{"formula": "tetragonal Al5RhZr", "sg": "P4/mmm, #123", "xc": "PET-OMAD-S (machine-learned potential)", "remark": "without LO-TO splitting", "maximum zone-center phonon frequency (no LO-TO splitting) [1/cm]": 351}
{"formula": "Rb2Na2ThO4", "sg": "C2/m", "xc": "HSE06", "computed minimum direct band gap [eV]": 3.370}
{"formula": "tetragonal Pb5SnSi2", "sg": "I-4, #82", "xc": "rev-vdW-DF2", "N(E) within ~0.2 eV of EF [states/eV per atom]": 0.188}
{"formula": "tetragonal Ir2FeCr", "sg": "I-4m2, #119", "xc": "r2SCAN", "a-axis lattice constant [Å]": 3.695, "c [Å]": 7.838, "mass density [g cm⁻³]": 15.27, "mean nearest-neighbor separation [Å]": 2.613}
{"formula": "trigonal Ga4N2PAs", "sg": "P3m1, #156", "xc": "r2SCAN", "atomic volume [Å^3/atom]": 16.1}
{"formula": "hexagonal MgSnSe2", "sg": "P63mc, #186", "case": "-0.8% [1-100] uniaxial strain", "xc": "DD-PBE0", "computed minimum direct band gap [eV]": 2.134}
{"formula": "Li3PSe4", "sg": "I-42m", "xc": "LDA+U", "atomic volume [Å^3/atom]": 21.4}
{"formula": "triclinic Al2CdSeTe3", "sg": "P1, #1", "xc": "PBEsol", "remark": "without LO-TO splitting", "maximum zone-center phonon frequency (no LO-TO splitting) [1/cm]": 344}
{"formula": "tetragonal NiTi2B2", "sg": "P4/mbm, #127", "xc": "r2SCAN", "N(E) within ~0.2 eV of EF [states/eV per atom]": 0.575}
{"formula": "anti-rutile dititanium nitride", "xc": "LDA", "N(E) within ~0.2 eV of EF [states/eV per atom]": 0.485}
{"formula": "orthorhombic WAgCuS4", "sg": "I222, #23", "xc": "LDA", "K0 [GPa]": 38}
{"formula": "ZrNbRu2", "sg": "P4/mmm", "xc": "optB88-vdW", "N(E) within ~0.2 eV of EF [states/eV per atom]": 1.012, "avg. Fermi velocity vF [10⁵ m/s]": 3.041}